Simulation summary

Calculations on Hg_Zn (site 3 of 3) in Zn₇Al [P6̄m2] (1 out of 21) with MACE-MPA-0 (machine-learned potential) (remark: doubtful: it relaxed to a cell whose proportions differ from the given one's by over 8%) yield a substitution energy E_sub of 0.41 eV.